DFT results

WMo2S6, sheet, +4.5% biaxial strain in its plane | r2SCAN | CBM depth below vacuum: 5.1 eV
argentous fluoride, sheet, -2% biaxial strain in its plane | r2SCAN | CBM depth below vacuum: 6.0 eV
ordered SnSe0.5Te0.5, sheet, -1.2% biaxial strain in its plane | PBEsol | CBM depth below vacuum: 3.6 eV
BiSb3SeTe5, sheet, +4% uniaxial strain in its plane, at right angles to a shortest lattice vector | HSE06@PBE (remark: doubtful) | CBM depth below vacuum: 4.3 eV
ordered Sn0.5Ge0.5S2, sheet | PBEsol | CBM depth below vacuum: 5.5 eV
CdSn5O6, sheet | HSE06 (remark: doubtful: this k-mesh is coarse for a metal) | CBM depth below vacuum: 3.0 eV
VCl3, sheet, on the lattice of TiCl3 | r2SCAN+rVV10 | CBM depth below vacuum: 6.2 eV
indium trichloride, sheet, on the lattice of InBr3 | HSEsol | CBM depth below vacuum: 4.5 eV
InSbGeTe4, sheet | LDA (remark: doubtful) | CBM depth below vacuum: 4.6 eV
Ge2Bi2S5, sheet, on the lattice of Ge2Bi2Se5 | PBEsol | CBM depth below vacuum: 5.6 eV
Pt3S2Te2Se2, sheet, +2% biaxial strain in its plane | PBE0@PBE | CBM depth below vacuum: 3.9 eV
AmOCl, sheet | PBEsol+U | CBM depth below vacuum: 4.5 eV